Simulation summary

| formula | space group | theory | Debye temperature from elastic constants [K] |
|---|---|---|---|
| MgZn2S2Se | P3m1 | PBEsol | 303.3 |